Computed values

optB88-vdW gives the (110) surface of Y2PtIn [P4/mmm] (5.0 Å film) (remark: doubtful: it includes the strain energy of another functional's geometry) a surface energy of 1.15 J/m2. TM gives Na substituting for Cr in Cr2GaC MAX phase [P63/mmc] (1 in 16) (remark: doubtful) a density of states within about 0.4 eV of the Fermi level of 0.718 states/eV per atom, a spin polarisation near the Fermi level of 15.54 %, a net spin moment of the cell of 7.059 μB and a largest spin moment on one atom of 1.867 μB. r2SCAN meta-GGA gives the (11-20) Pt2Pd7 surface [P-31m] (9.5 Å thick film) a density of states within about 0.2 eV of the Fermi level of 1.858 states/eV per atom. vdW-DF-cx gives Sb substituting for Cu in delafossite CuAlO2 [R-3m] (1 in 13) (remark: doubtful: it includes the strain energy of another functional's geometry) a substitution energy of 1.08 eV. GGA-PBEsol predicts that arsenic at the silicon position (AsSi) in YRh4Si2 [P42/mnm] (1/8 substitution) has a substitution energy of 0.56 eV. r2SCAN meta-GGA predicts that the (110) NaPbIrH6 surface [F-43m] (5.2 Å thick film) has an electron affinity of 2.48 eV. optPBE-vdW gives Sc2IrPt [Cmmm] a density of states within about 0.4 eV of the Fermi level of 0.540 states/eV per atom. vdW-DF-cx gives the (100) HfPtZn surface [Cmcm] (4.3 Å thick film) a work function of 4.07 eV. r2SCAN meta-GGA predicts that a neutral indium vacancy defect (VIn) (site 1 of 2) in Cu4In3AlO8 [C2/m] (32 atoms/cell) has a mean outward shift of the defect site's first shell of neighbours of 0.177 Å and a largest shift of a host atom of 0.385 Å. PET-OMAD-S (machine-learned potential) predicts that scandium at the niobium position (ScNb) in NbPt6In [P4/mmm] (1/4 substitution) has a substitution energy of -1.73 eV. PET-OMat-S+D3(BJ) (machine-learned potential) gives germanium at the arsenic position (GeAs) in Ca3AsClBr2 [P4/mmm] (1/4 substitution) a substitution energy of 2.36 eV. r2SCANh gives K2SnF6 [P-3m1] a calculated band gap of 7.32 eV.